Calculated properties

We ran r²SCAN on the point defect Te_P in KZnP [P63/mmc] (1 of 8 replaced) and found that its lattice parameter along the a axis is 4.118 angstrom, its cell parameter along the c axis is 10.30 angstrom, its average distance from the dopant site to its 3 nearest neighbors is 2.646 angstrom and its change in average atomic volume is 4.434 %.
When Pt2AgGe [C2/m] is calculated with r²SCAN, the calculated bandgap is 0.00 eV.
When Cs3MnO3 [P1] is calculated with r²SCAN, the calculated largest spacing between adjacent energy levels near the Fermi level is 1.799 eV and the calculated ε(lowest unoccupied) − ε(highest occupied) is 1.799 eV.
When the neutral point defect Fe_Pt (next to 6 Fe and 6 Ni) in Fe4Pt3Ni5 [Amm2] (periodic cell with 24 atoms) is calculated with HSE, the D(E) averaged from about 0.4 eV below to about 0.4 eV above EF is 0.229 states/eV per atom, the spin polarisation near the Fermi level is -30.68 %, the net spin magnetic moment per cell is 39.67 μB and the largest atomic spin magnetic moment is 3.540 μB.
When Cs2NiH4 [I4/mmm] is calculated with GGA-PBEsol, the elastic Debye temperature θD is 147.2 K.
We ran r²SCAN on Mg2AgInSe4 [Cm] and found that its lattice parameter along the a axis is 15.52 angstrom, its b lattice parameter is 4.257 angstrom and its cell parameter along the c axis is 7.388 angstrom.
When the (110) surface of TiTa2Nb2 [C2/m] (film thickness 4.3 Å) is calculated with r²SCAN, the work function is 4.08 eV.
When the (001) surface of TaNi4P2 [P42/mnm] (film thickness 5.2 Å) is calculated with r²SCAN, the D(E) averaged from about 0.2 eV below to about 0.2 eV above EF is 0.840 states/eV per atom.
When the (11-20) surface of Cr2TaNbC4 [R-3m] (7.7 Å film) is calculated with HSE, the work function is 4.45 eV.
When the (100) surface of ScHf2Si2 [P4/mbm] (film thickness 7.0 Å) is calculated with GGA-PBEsol, the work function is 3.71 eV.
We ran MACE-MPA-0 (machine-learned potential) on Sc3HfTiN4 [C2/m] and found that its polycrystalline transverse sound velocity is 3.563 km s⁻¹ and its elastic Debye temperature θD is 509.8 K.
We ran HSEsol on the (100) surface of Cd2Hg2ZnS5 [I-4m2] (film thickness 4.0 Å) and found that its calculated bandgap is 2.62 eV.
We ran HSE on Cd2MgZn5Te8 [Cm] and found that its volume per atom is 31.1 Å3/atom.
We ran LDA on the (11-20) surface of La2PdCuGe2 [P-6m2] (film thickness 6.4 Å) and found that its work function is 3.83 eV.
We ran r²SCAN on the (11-20) surface of Cd3ZnS4 [R3m] (6.0 Å film) and found that its electron affinity (EA) is 3.86 eV.
We ran r²SCAN on the neutral point defect Va_La in LaCoAs2 [P4/nmm] (32-site supercell, all Δμ = 0 relative to the elemental phases) and found that its defect formation enthalpy ΔHf is 4.23 eV.
When a film with its surfaces parallel to the (11-20) planes of La2PtPd (slab thickness ca. 8 Å, Miller indices {110} in the underlying cubic lattice, Lu substitution at the outermost La positions) is calculated with HSEsol, the calculated bandgap is 0.00 eV.
When the (110) surface of Ti5Te4 [I4/m] (14.3 Å film) is calculated with r²SCAN, the D(E) averaged from about 0.2 eV below to about 0.2 eV above EF is 0.743 states/eV per atom.
When the (11-20) surface of HfCuZn [P-6m2] (film thickness 10.7 Å) is calculated with r²SCAN, the D(E) averaged from about 0.2 eV below to about 0.2 eV above EF is 0.748 states/eV per atom.
We ran r²SCAN on the point defect Cd_Zn (site 1 of 3) in Mg2Zn5O7 [C2/m] (1 of 15 replaced) and found that its lattice parameter along the a axis is 10.02 angstrom, its b lattice parameter is 3.021 angstrom, its cell parameter along the c axis is 9.083 angstrom, its average distance from the dopant site to its 6 nearest neighbors is 2.254 angstrom and its change in average atomic volume is 1.761 %.
When Sc2In3 [P4/m] is calculated with SevenNet-0 (machine-learned potential), the volume per atom is 23.0 Å3/atom.
We ran HSE06+D3 on a two-dimensional structure of ZrSnSe4 [P2/c] (N = 2 layers) and found that its ionization potential is 6.58 eV.
We ran LDA on the (001) surface of thallium astatide (TlAt) [Fm-3m] (film thickness 3.5 Å) and found that its ionization potential is 5.44 eV.
When the neutral point defect Te_Ge in Y3GeTe2 [P-3m1] (periodic cell with 24 atoms) is calculated with WC, the D(E) averaged from about 0.4 eV below to about 0.4 eV above EF is 0.422 states/eV per atom.